Simulation summary

formula, space group, functional, remark, result
LiPH2S2, #12, "the RPA on parting layers (on PBEsol's orbitals, with r2SCAN+D4's spacing and relaxation)", -, RPA exfoliation energy 11.1 meV/Å²
Sr16Cr7TiSb8O48, #87, r2SCAN+U, the magnetic order is undecided, maximum local moment m_max 2.53 Bohr magnetons; saturation magnetization 0.26 T; spin polarization ratio at the Fermi energy (absolute value) 100 %; energy of the lowest non-ferromagnetic order relative to the ferromagnetic state 4 meV per magnetic atom
Ca2LaSnN, P4/mmm, r2SCAN+rVV10, -, B_0 68 GPa
CuTa2S4, #26, r2SCAN, -, shear modulus G 50 GPa; Young's modulus 127 GPa